Simulation summary

1. extra C atom at an interstitial site near the amorphous Al2O3/amorphous InGa3Zn2O8 interface, 0.8 Å into the amorphous InGa3Zn2O8 from interface 2, bonded to 1 Ga + 2 O at charge +2, bonded to 1 Ga + 1 In + 1 O at charge 0: hybrid DFT (HSE06) (remark: one site in one model; one charge is only metastable; includes a wider rearrangement of the stack; this method missed its lab check) thermodynamic charge-state transition energy (+2/+1) measured from the valence band top of amorphous InGa3Zn2O8 4.11 eV, energy from the +2/+1 transition level up to the amorphous InGa3Zn2O8 CBM -1.25 eV, thermodynamic charge-state transition energy (+2/+1) measured from the valence band top of amorphous Al2O3 3.73 eV, energy from the +2/+1 transition level up to the amorphous Al2O3 CBM 1.71 eV
2. O vacancy plus added NH near the interface between amorphous HfO2 and the amorphous InGa3Zn2O8 beneath it, 0.2 Å into the amorphous HfO2 from interface 1: TASK (remark: one site in one model; one charge is only metastable; the glass itself may hold the carrier; the passivant doesn't stay bonded at the defect; includes a wider rearrangement of the stack; the same calculation in HSE06 missed its lab check) thermodynamic charge-state transition energy (+6/+5) measured from the valence band top of amorphous InGa3Zn2O8 0.22 eV